Simulation summary

Compound	Symmetry	Case	Functional	Remark	Result
YCuO3 (yttrium copper oxide)	R-3c	-	PBEsol+U	-	V/N 11 Å³ per atom
Hf2Ti2C3 (hafnium titanium carbide)	C2/m	-	MACE-MPA-0 (machine-learned potential)	-	lowest zone-centre optic mode frequency (negative when imaginary) 125.7 1/cm
In3GaAs4 (indium gallium arsenide)	Amm2	+3% (001) biaxial strain	r2SCAN50	-	E(ε) − E(0) 21.77 meV/atom; avg. in-plane stress (+ = tension) 3.875 GPa
Ru-Cu-Al compound RuCuAl4	C2/m	-	DFT-PBEsol	-	calculated bandgap energy 0.0 eV
RbPbCl3	R-3	-	DFT (LDA)	doubtful: it includes the strain energy of another functional's geometry	formation energy -1.6 eV/atom
CoTi2S4 (cobalt titanium sulfide)	C2/m	-	MACE-MPA-0 (machine-learned potential)	-	formation energy -1.1 eV/atom
ZrNiGe4 (zirconium nickel germanide)	P4/mmm	+1% (001) biaxial strain	DFT (r2SCAN)	-	cell length a 3.855 Å; lattice parameter c 7.221 Å; ρ_calc 6.815 g cm⁻³; nearest-neighbor distance averaged over all atoms 2.520 Å; d_min(Ge–first shell) 2.455 Å; longest Ge bond length in the first coordination shell 3.041 Å
Pt-Ag-Cu-Sn compound PtAg2CuSn2	Immm	-	DFT-PBEsol	-	formation energy -0.1 eV/atom
CS14	R-3m	at 6 GPa	PBEsol+D3(BJ)	-	lowest zone-centre optic mode frequency (negative when imaginary) 35.92 1/cm
C3H5NS2	P-1	-	rVV10	-	conduction-band effective mass 3.11 m0
Bi2Sb2Se3Te3	R-3m	20% unlike-species pairs, R-3m ordering	HSE03	doubtful: it includes the strain energy of another functional's geometry	total energy with respect to the R-3m configuration with 0% unlike-atom pairs 4.204 meV/atom
Ag4Ba2SrCaBi4	C2/m	-	DFT (r2SCAN)	-	average Ag-site bond length (7 nearest neighbors) 3.225 Å